Computed values

When F_S in Ge₄SeS₃ (space group P1̄, triclinic) (ordered alloy, Wyckoff position 2i, coordinated by 3 Ge at an average distance of 2.44 Å) is calculated with r2SCAN+rVV10, the Q_Bader(F), q = +1 is -0.77 e and the Q_Bader(F), q = -1 is -0.79 e.